DFT results

We ran PBEsol on the band of the symmetric Ru-C stretch of C bonded to O and Ru (one mode per cell) at the reacting site after the step Ru(chd)(CO)3 → Ru(chd)(CO)2* + CO (chd = 1,3-cyclohexadiene) on β-Si3N4(0001) with 6.0 NH2 and 6.0 NH per nm² (1.5 nm² cell) (remark: the product may have lower forms) and found that its average bond length for the stretching mode is 1.874 Å.